Calculated properties

InAl2As3 (Cc), (010) surface, 18.5 Å film
functional: HSE
surface energy σ: 0.68 J/m²

BiAlO3 (P4mm, tetragonal), mercury incorporated on the aluminum sublattice, substitution level 1/8
functional: optB86b-vdW
remark: doubtful: it includes the strain energy of another functional's geometry
substitutional energy: 9.09 eV

Y2GeO5 (C2/c, monoclinic), carbon incorporated on the oxygen sublattice (site 5 of 5), substitution level 1/20
functional: GGA-PBEsol
net spin magnetisation per cell: 2 μ_B
largest atomic spin magnetic moment: 0.988 μ_B

AgRa2ReS2O4 (I4/mmm)
functional: r²SCAN
ρ: 7.272 g cm⁻³
nearest-neighbor distance averaged over all atoms: 2.284 Å
lattice parameter a: 6.425 Å
unit-cell parameter c: 9.673 Å
average nearest-neighbor distance for oxygen atoms: 1.851 Å
average nearest-neighbor distance for sulfur atoms: 2.386 Å

magnetite (Fe3O4), lead incorporated on the iron sublattice (4-fold site), with 16.7% lead
functional: OFR2
density of states N(E) averaged over approximately EF ± 0.4 eV: 0.618 states/eV per atom
spin polarization near the Fermi level: -73.45 %
net spin magnetisation per cell: 22.35 μ_B
largest atomic spin magnetic moment: 3.867 μ_B

CaAlAsO (P63mc)
functional: GGA-PBEsol
remark: doubtful
electron effective mass m*: 0.31 m_e

Pd2Cu13 (P-1, triclinic), silver incorporated on the palladium sublattice, substitution level 1/4
functional: r²SCAN
lattice parameter a: 5.706 Å
lattice constant b: 5.799 Å
unit-cell parameter c: 6.285 Å
mean distance between the dopant and its 12 nearest neighbours: 2.621 Å
change in cell volume per atom: 0.607 %

La2ScAg (P4mm), (110) surface, 5.0 Å film
functional: GGA-PBEsol
surface energy σ: 0.91 J/m²